Calculated properties

| compound | space group | case | method | remark | result |
|---|---|---|---|---|---|
| NbCo5 | F-43m | at 6 GPa | optB86b-vdW | - | N(E) within ~0.2 eV of EF 1.653 states/eV per atom; spin polarization around the Fermi energy -66.63 %; maximum site-projected spin moment 1.521 μ_B |
| PdCu2Al | F-43m | - | DFT-r2SCAN | - | N(E) within ~0.2 eV of EF 0.307 states/eV per atom; mean Fermi velocity ⟨vF⟩ 11.04 10⁵ m/s; Drude plasma energy ħω_p averaged over directions 8.791 eV; product of resistivity and electron mean free path, averaged over directions 7.103 10⁻¹⁶ Ω m² |
| 1T-PdS2 | P-3m1 | on the lattice of PdSe2 | r2SCAN+D3(BJ) | - | N(E) within ~0.2 eV of EF 0.278 states/eV per atom; mean Fermi velocity ⟨vF⟩ 3.182 10⁵ m/s |
| Hf4ZnAlN2 | P-6m2 | - | HISS+SOC | - | N(E) within ~0.2 eV of EF 0.220 states/eV per atom |
| Sr6CuN | C2/m | - | MS-B86bl | - | N(E) within ~0.2 eV of EF 0.744 states/eV per atom |
| Zr2AuAg | Cmmm | - | HSE03 | - | N(E) within ~0.2 eV of EF 0.909 states/eV per atom; mean Fermi velocity ⟨vF⟩ 5.454 10⁵ m/s |
| Ti2Mg | I4/mmm | - | DFT-PBEsol | - | N(E) within ~0.2 eV of EF 0.609 states/eV per atom; mean Fermi velocity ⟨vF⟩ 2.631 10⁵ m/s |
| TaNbSi3C5 | P3m1 | - | HISS+SOC | doubtful: the average over energy may be far from the value at the Fermi level itself, and can even change the other way | N(E) within ~0.2 eV of EF 0.234 states/eV per atom |
| TiHfC2 | R-3m | on the lattice of TiVC2 | DFT-HSE06 | - | N(E) within ~0.2 eV of EF 0.099 states/eV per atom |
| Sn3InN | Pm-3m | - | DFT-r2SCAN | - | N(E) within ~0.2 eV of EF 0.457 states/eV per atom |
| AsTe2 | C2/m | - | HSE06+D3(BJ) | - | N(E) within ~0.2 eV of EF 0.313 states/eV per atom |
| Heusler ScPd2Sn | - | - | DFT-HSE06 | - | N(E) within ~0.2 eV of EF 0.359 states/eV per atom; mean Fermi velocity ⟨vF⟩ 6.653 10⁵ m/s |
| delta-AuSn | P63/mmc | -0.5% uniaxial strain along [0001] | DFT-HSE06 | - | N(E) within ~0.2 eV of EF 0.316 states/eV per atom; mean Fermi velocity ⟨vF⟩ 11.59 10⁵ m/s; strain energy Es 0.305 meV per atom; uniaxial stress σ (positive in tension) -0.657 GPa |
| IrCuZn4 | P4/mmm | - | vdW-DF-cx | - | N(E) within ~0.2 eV of EF 0.316 states/eV per atom |
| cubic ZrPt3 | - | -1.5% biaxial strain in the (001) plane | DFT (LDA) | - | N(E) within ~0.2 eV of EF 0.136 states/eV per atom; strain energy Es 9.399 meV per atom; direction-averaged in-plane stress σip (positive for tension) -6.503 GPa |
| GaAlNAs | R3m | - | rev-vdW-DF2 | - | N(E) within ~0.2 eV of EF 0.141 states/eV per atom |